Benchmark for LaAl4 (I4/mmm)

### Lattice constant c
| source | value | notes |
|---|---|---|
| PBE | 11.27 Å | calculated |
| r2SCAN | 11.19 Å | calculated |
| PBEsol | 11.26 Å | calculated |
| lab | 10.23 Å | BaAl4 type |

### Melting point
| source | value | notes |
|---|---|---|
| r2SCAN | 1400 K | calculated |
| lab | 1222 °C, or 1495 K | β, incongruent |

### Density
| source | value | notes |
|---|---|---|
| r2SCAN+rVV10 | 3.89 g/cm³ | calculated |
| PBEsol | 3.949 g/cm³ | calculated |
| PBE | 3.846 g/cm³ | calculated |
| r2SCAN | 3.86 g/cm³ | calculated |
| lab | 4.08 g/cm³ | tetragonal, X-ray density |

### Lattice constant a
| source | value | notes |
|---|---|---|
| PBEsol | 4.295 Å | calculated |
| PBE | 4.346 Å | calculated |
| r2SCAN | 4.347 Å | calculated |
| lab | 4.48 Å | D1_3 |
| lab | 4.42 Å | D1_3 |